Simulation summary

DFT (r2SCAN) run on strontium cobalt phosphide SrCo2P2 (I4/mmm), (101)-oriented surface, d_slab = 3.5 Å finished: maximum spin magnetic moment on a single atom = 0.895 μ_B
DFT-PBE run on scandium gallium oxide ScGa3O6 (R3) finished: theoretical E_gap = 3.03 eV
DFT-PBE run on AgTeSe2 (I4/mmm) finished: ΔH_f = 0.00 eV per atom
DFT-PBE run on BaTlSiH (P3m1) finished: theoretical HOMO-LUMO energy gap ΔE_HL = 0.199 eV
PET-MAD-S 1.6+D3(BJ) (machine-learned potential) run on ordered Cd0.75Zn0.25S (P-43m) finished: ΔH_f = -0.90 eV per atom
DFT (r2SCAN) run on ordered GaAs0.2Sb0.8 (Cm) finished: effective mass of electrons = 0.02 m0
LAK run on MgSeO (R3), N_O (site 2 of 2), site fraction 1/8 (remark: doubtful: it includes the strain energy of another functional's geometry) finished: ΔE_sub = 3.98 eV
DFT-PBEsol run on InAlAsSb (R3m), (11-20) surface, 4.4 Å film finished: EA = 3.66 eV
DFT-PBEsol run on LiBi intermetallic (P4/mmm) finished: atomic volume = 23.0 Å^3/atom
SevenNet-l3i5 (machine-learned potential) run on strontium hafnium ruthenium oxide Sr2HfRuO6 (I4/m) finished: ΔH_f = -2.58 eV per atom
DFT (LDA) run on body-centered cubic gold finished: DOS near E_F (about ±0.2 eV) = 0.235 states/eV per atom, mean Fermi speed = 16.63 10⁵ m/s
DFT-PBEsol run on rhombohedral BiAlO3 (R3c), (11-20) surface, 5.4 Å film finished: ionization energy = 4.39 eV